Calculated properties

Within GFN1-xTB (tight binding), ordered CuCl₀.₂₅I₀.₇₅ in Cm, no. 8 (at 1 GPa) is found to have a reciprocal of the direction-averaged inverse hole effective mass of 1.101 m_e.
demicheleite-(Br) (BiSBr) (biaxially strained by +2% in the (010) plane, cell otherwise fixed) was studied in r2SCAN+D4 (remark: doubtful), where its reciprocal of the direction-averaged inverse hole effective mass equals 1.398 m_e.
Li₄SrSe₂Br₂ in P4/mmm, no. 123 was studied in PW91, where its reciprocal of the direction-averaged inverse hole effective mass equals 0.859 m_e.
LaZrNO₂ in Pmma, no. 51 (at 10 GPa) was studied in PBEsol (remark: doubtful), where its reciprocal of the direction-averaged inverse hole effective mass equals 0.583 m_e.